Simulation summary

optB86b-vdW run on tin fluoride SnF4 in I4/mmm, tetragonal finished: energy of formation = -2.47 eV/atom; vs experiment: formation enthalpy -1188 kJ/mol (298.15 K)
PBEsol run on barium iron selenide BaFe2Se3 in Pnma, orthorhombic finished: energy of formation = -0.85 eV/atom